Calculated properties

* ZnO (space group P42/mnm), neutral Zn interstitial, under +3% of biaxial strain in the (001) plane, 32-atom cell, O-rich: PBE+D3(BJ) (remark: doubtful: it includes the strain energy of another functional's geometry) defect formation energy 5.14 eV
* CoNi₂Si₆ (space group Immm), neutral point defect V(Co), 36-atom host supercell, chemical potentials taken from the elemental phases: PBEsol defect formation energy 3.31 eV